First-principles data

We ran r2SCAN on monoclinic Ga2Sr3S6 [C2/c, No. 15] and found that its valence-band separation Ev1 − Ev2 is 0.12 eV.
We ran r²SCAN+rVV10 on monoclinic C16H6N4O4 [P2_1, No. 4] and found that its valence-band separation Ev1 − Ev2 is 0.00 eV.
When KLiI2 [Cmcm] is calculated with r²SCAN+rVV10, the valence-band separation Ev1 − Ev2 is 0.13 eV.
When rhombohedral PtY3Na3O8 [R-3m, No. 166] is calculated with r2SCAN, the valence-band separation Ev1 − Ev2 is 0.01 eV.
We ran r²SCAN+rVV10 on C16H13BrN2O4S [P-1] and found that its valence-band separation Ev1 − Ev2 is 0.09 eV.
When tetragonal Zn2GeSiN4 [I-42m, No. 121] is calculated with r2SCAN, the valence-band separation Ev1 − Ev2 is 0.00 eV.
We ran r²SCAN+rVV10 on monoclinic Cu2PbCs2Br6 [C2/m, No. 12] and found that its valence-band separation Ev1 − Ev2 is 0.01 eV.
When orthorhombic W2BiSmO9 [Pnma, No. 62] is calculated with r2SCAN, the valence-band separation Ev1 − Ev2 is 0.00 eV.
We ran r²SCAN+rVV10 on tetragonal Al3AgAs2Te2 [P-4m2, No. 115] and found that its valence-band separation Ev1 − Ev2 is 0.00 eV.
We ran r²SCAN+rVV10 on spinel ZnY2Se4 and found that its valence-band separation Ev1 − Ev2 is 0.00 eV.
When monoclinic C9H6N2O3 [P2_1/c, No. 14] is calculated with r²SCAN+rVV10, the valence-band separation Ev1 − Ev2 is 0.00 eV.
When YBiWO6 [P-31c] is calculated with r2SCAN, the valence-band separation Ev1 − Ev2 is 1.07 eV.